Computed values

BaZnIn in C2/m was studied in OFR2 (remark: doubtful: it includes the strain energy of another functional's geometry), where its formation enthalpy equals -0.39 eV per atom.
Within SevenNet-l3i5 (machine-learned potential), Co<sub>2</sub>Al<sub>5</sub> in P6<sub>3</sub>/mmc is found to have a formation enthalpy of -0.49 eV per atom. In experiments on it, the formation enthalpy is -70 kcal/mol (298 K).
ZnCdMnNbO<sub>6</sub> in P1 was studied in HSE06, where its formation enthalpy equals -1.92 eV per atom.
SrMgGaGe<sub>2</sub> in I-4m2 was studied in r²SCAN-L (remark: doubtful: it includes the strain energy of another functional's geometry), where its formation enthalpy equals -0.41 eV per atom.
Within MACE-MPA-0 (machine-learned potential), Co<sub>4</sub>Pt<sub>5</sub>Cu in P4/mmm is found to have a formation enthalpy of -0.10 eV per atom.
Pt<sub>8</sub>Ga in I4/mmm was studied in r²SCAN+SOC (remark: doubtful: it includes the strain energy of another functional's geometry), where its formation enthalpy equals -0.18 eV per atom.
Ag<sub>3</sub>Cu in R-3m was studied in PET-OMat-S (machine-learned potential), where its formation enthalpy equals 0.07 eV per atom.
Within optB88-vdW, CaPt<sub>2</sub>AlSi in P4/nmm (remark: doubtful: it includes the strain energy of another functional's geometry) is found to have a formation enthalpy of -1.01 eV per atom.
Within PET-OMat-S (machine-learned potential), CuGaGe<sub>3</sub> in P3<sub>1</sub>21 is found to have a formation enthalpy of 0.12 eV per atom.
Within OFR2, Co<sub>8</sub>Al<sub>3</sub>B in P422 (remark: doubtful: it includes the strain energy of another functional's geometry) is found to have a formation enthalpy of 0.02 eV per atom.
Within PBEsol, Ti<sub>2</sub>ZnGe<sub>3</sub> in Amm2 is found to have a formation enthalpy of -0.48 eV per atom.
Sr<sub>3</sub>In<sub>4</sub>Al<sub>2</sub> in C2/m was studied in HSE06 (remark: doubtful: it includes the strain energy of another functional's geometry), where its formation enthalpy equals -0.41 eV per atom.
PtSeO<sub>3</sub> in P2<sub>1</sub>/m was studied in r²SCAN+rVV10, where its formation enthalpy equals -0.65 eV per atom.
Fe<sub>13</sub>CoIr<sub>2</sub> in P4/mmm was studied in r²SCAN+rVV10, where its formation enthalpy equals -0.12 eV per atom.
Within MS1, Ni<sub>2</sub>CuSn in Pmmm (remark: doubtful: it includes the strain energy of another functional's geometry) is found to have a formation enthalpy of -0.11 eV per atom.
Within r²SCAN+D3(BJ), In<sub>2</sub>Te<sub>3</sub> in R-3c (remark: doubtful: it includes the strain energy of another functional's geometry) is found to have a formation enthalpy of -0.34 eV per atom. In the lab, In2Te3 (F-43m) shows a formation enthalpy of -47 kcal/mol (298 K).
Al2PAs in I-42d was studied in PBEsol, where its formation enthalpy equals -0.50 eV per atom.
NbMoHfTiO8 in P2 was studied in LDA (remark: doubtful: it includes the strain energy of another functional's geometry), where its formation enthalpy equals -3.00 eV per atom.
Within LDA, InAlSeS in Pnma (remark: doubtful: it includes the strain energy of another functional's geometry) is found to have a formation enthalpy of -0.78 eV per atom.
Within PET-MAD-S 1.6 (machine-learned potential), TiTaSb in I4/mmm is found to have a formation enthalpy of -0.37 eV per atom.
Within PBEsol, Zr<sub>2</sub>Ta<sub>2</sub>NbFe in C2/m is found to have a formation enthalpy of -0.10 eV per atom.
Ti<sub>6</sub>GeSi<sub>2</sub> in P-62m was studied in HSE06 (remark: doubtful: it includes the strain energy of another functional's geometry), where its formation enthalpy equals -0.72 eV per atom.
Within SevenNet-l3i5 (machine-learned potential), SnGeSb<sub>3</sub>O<sub>10</sub> in C2 is found to have a formation enthalpy of -1.34 eV per atom.
La<sub>4</sub>YGa<sub>5</sub> in P4/mmm was studied in PET-OMat-S (machine-learned potential), where its formation enthalpy equals -0.57 eV per atom.
Ti5WCo4 in P4/mmm was studied in r²SCAN+rVV10, where its formation enthalpy equals -0.22 eV per atom.
Within r²SCAN+rVV10, FrRbCu<sub>2</sub>Te<sub>2</sub> in Cm is found to have a formation enthalpy of -0.68 eV per atom.
EuCoO<sub>3</sub> in Pnma was studied in PBEsol, where its formation enthalpy equals -2.08 eV per atom.
Al<sub>5</sub>As<sub>2</sub>Sb<sub>3</sub> in R3m was studied in PBEsol, where its formation enthalpy equals -0.21 eV per atom.
Within r2SCAN, Y<sub>2</sub>Fe<sub>3</sub>Si in P6<sub>3</sub>/mmc (remark: doubtful) is found to have a formation enthalpy of -0.23 eV per atom.
AgBiF<sub>4</sub> in I4<sub>1</sub>md was studied in r2SCAN, where its formation enthalpy equals -2.06 eV per atom.
Within HSE06, Ta<sub>4</sub>CoP in P4/mcc (remark: doubtful: it includes the strain energy of another functional's geometry) is found to have a formation enthalpy of -0.47 eV per atom.
Within HSE06, TiPdAu in I4mm (remark: doubtful: it includes the strain energy of another functional's geometry) is found to have a formation enthalpy of -0.69 eV per atom.